DFT results

Compound	Space group	Functional	Enthalpy of formation [eV/atom]
Ba6Sr4V6O25	P3	r2SCAN	-3.11